compound & symmetry & system & method & remark & result \\
\hline
Ir(111) with a (2×2) O adlayer at quarter-monolayer coverage in fcc hollows & - & band of the antisymmetric Ru-C stretch of CH bonded to two C and Ru (mixed with the skeletal bend at C bonded to three C and Ru; skeletal bend at CH bonded to two C and Ru; the lower in wavenumber of 2 such; one mode per cell) at the reacting site after the step Ru(EtCp)2 → C14H17Ru* + H* (Ru(EtCp)2 dissociates at a C-H bond of an ethyl's CH3), in-plane cell area of 1.0 nm² & r2SCAN+rVV10 & such values missed their lab check in r2SCAN+rVV10; the product may have lower forms & ν̃_harm 403 1/cm; ω_harm (D in place of H) 368 1/cm \\
α-cristobalite SiO2(101) with 4.9 single silanols per nm² & - & band of the bend of OH bonded to Hf (one mode per cell) at the reacting site after the step Hf-O-H* + ZnEt2 → Hf-O-ZnEt* + C2H6 (earlier: HfCl4 binds at O-H and loses Cl as HCl, then H2O replaces the grafted group's Cl with OH, releasing HCl (three times)), 1.6 nm² cell & rev-vdW-DF2 & such values missed their lab check in r2SCAN+rVV10; the product may have lower forms; less sure, as it couples to atoms that were held & ν̃_harm 496 1/cm \\
4H-SiC & P6₃mc, hexagonal & substitutional Ti impurity at the Si site complexed with a substitutional Mg impurity at the Si site, 4H polytype, charge -2, C1 symmetry, local vibrational mode: the 3rd highest of 5, mostly of atoms other than the defect's Mg, in a phonon gap & r2SCAN & its lab check passed, but had no case like this & ν_harm 704 1/cm; vibrational frequency in the harmonic approximation with magnesium-26 rather than magnesium-24 in the defect center 702 1/cm \\
Ge(100)-(2×1) with 0.5 ML SH and 0.5 ML H (one of each on every dimer, SH all on one side of the row) & - & band of the bend of SH bonded to Ge (2 modes per cell) at the reacting site after the step S-H* + Hf(NMe2)4 → S-Hf(NMe2)3* + HNMe2, in-plane cell area of 1.3 nm² & rev-vdW-DF2 & the product may have lower forms & intensity-weighted band centre (harmonic) 722 1/cm \\
amorphous InGaZnO₄ surface model (OH coverage = 6.9 nm⁻²) & - & band of the antisymmetric C-H stretch of CH3 bonded to C (6 modes per cell) at the reacting site after the step O-H* + Si(OEt)4 → O-Si(OEt)3* + EtOH, in-plane cell area of 1.2 nm² & rev-vdW-DF2 & such values missed their lab check in r2SCAN+rVV10; one small patch, and a learned potential made the glass; the product may have lower forms & intensity-weighted band centre (harmonic) 3005 1/cm \\
ZnSe & - & vacancy on the Zn sublattice complexed with a substitutional Al impurity at the Zn site, charge -1, Cs symmetry, local vibrational mode: the 2nd highest of 3, mainly a stretch of Se-Al & RPBE at r2SCAN's lattice & - & harmonic vibrational frequency (64-site supercell, single k-point) 337 1/cm \\
bare Ru(0001) & - & band of the rock of CH3 bonded to C (4 modes per cell) at the reacting site after the step ZnEt* → Zn* + Et* (earlier: ZnEt2 dissociates at its bond to Et), 1.0 nm² cell & r2SCAN+rVV10 & such values missed their lab check in r2SCAN+rVV10; the product may have lower forms & intensity-weighted band centre (harmonic) 998 1/cm; ω_harm (D in place of H) 753 1/cm \\
InP & - & H in an interstitial position complexed with a substitutional Mg impurity at the In site, charge 0, C3v symmetry, local vibrational mode: the highest of 8, mainly a stretch of P-H & HSE06 at r2SCAN's lattice & the cell may be too small & harmonic vibrational frequency (64-site supercell, single k-point) 2506 1/cm \\